First-principles data

At the r²SCAN+U+rVV10 level, VIn₃Na₃Cl₈ [No. 166] shows an electron DOS mass mde of 0.54 m_e, a 300 K effective density of conduction-band states NC of 1e+19 cm⁻³, an energy of the next same-spin conduction band above the lowest conduction band of 0.54 eV, an energy separation to the opposite-spin conduction band minimum of 0.01 eV, an effective mass of a hole (m*h) of 4.4 m_e and a hole density-of-states effective mass of 9.0 m_e.

At the r2SCAN level, AlInZnF₆ [No. 74] shows an electron DOS mass mde of 2.4 m_e, a 300 K effective density of conduction-band states NC of 9.4e+19 cm⁻³, an energy offset of the second conduction band from the first of 0.67 eV, an effective mass of a hole (m*h) of 8.7 m_e, a hole density-of-states effective mass of 12 m_e and an effective density of states in the valence band at 300 K of 1.1e+21 cm⁻³.

At the r2SCAN level, Sr₂Li₃C₆O₆N₆F [No. 176] shows an electron DOS mass mde of 11 m_e, a 300 K effective density of conduction-band states NC of 9.8e+20 cm⁻³, an energy offset of the second conduction band from the first of 0.00 eV, an effective mass of a hole (m*h) of 4.5 m_e, a hole density-of-states effective mass of 8.1 m_e and an effective density of states in the valence band at 300 K of 5.8e+20 cm⁻³.

According to r2SCAN, SrRu(PO4)2 [C2/m] has an electron DOS mass mde of 15 m_e, a 300 K effective density of conduction-band states NC of 1.5e+21 cm⁻³, an energy of the next same-spin conduction band above the lowest conduction band of 0.02 eV, an effective mass of a hole (m*h) of 8.4 m_e, a hole density-of-states effective mass of 8.1 m_e and an effective density of states in the valence band at 300 K of 5.8e+20 cm⁻³.

According to r2SCAN, Al₂CdSeS₃ [No. 1] has an electron DOS mass mde of 0.28 m_e, a 300 K effective density of conduction-band states NC of 3.6e+18 cm⁻³, an energy offset of the second conduction band from the first of 0.63 eV, an effective mass of a hole (m*h) of 2.3 m_e, a hole density-of-states effective mass of 4.1 m_e and an effective density of states in the valence band at 300 K of 2.1e+20 cm⁻³.

At the r²SCAN+rVV10 level, BaLuAgSe3 [Cmcm] shows an electron DOS mass mde of 0.69 m_e, a 300 K effective density of conduction-band states NC of 1.4e+19 cm⁻³, an energy offset of the second conduction band from the first of 0.36 eV, an effective mass of a hole (m*h) of 0.63 m_e, a hole density-of-states effective mass of 0.69 m_e and an effective density of states in the valence band at 300 K of 1.4e+19 cm⁻³.

According to r²SCAN+U, PdCoY₂O₆ [No. 14] has an electron DOS mass mde of 6.1 m_e, a 300 K effective density of conduction-band states NC of 3.8e+20 cm⁻³, an energy of the next same-spin conduction band above the lowest conduction band of 0.00 eV, an effective mass of a hole (m*h) of 2.8 m_e, a hole density-of-states effective mass of 3.1 m_e and an effective density of states in the valence band at 300 K of 1.4e+20 cm⁻³.

According to r2SCAN, wurtz-stannite MnCu₂SiS₄ has an electron DOS mass mde of 4.3 m_e, a 300 K effective density of conduction-band states NC of 2.2e+20 cm⁻³, an energy of the next same-spin conduction band above the lowest conduction band of 0.07 eV, an effective mass of a hole (m*h) of 1.7 m_e, a hole density-of-states effective mass of 1.8 m_e and an effective density of states in the valence band at 300 K of 6.1e+19 cm⁻³.